HSE06 gives InPd4Sb3(010) [Imm2, #44] (film thickness 11.2 Å) (remark: doubtful: it includes the strain energy of another functional's geometry) an E_surf of 1.10 J m-2.
r2SCAN+D3(BJ)-ATM predicts that YHOS(010) [P21/m, #11] (film thickness 3.9 Å) has an E_surf of 0.73 J m-2.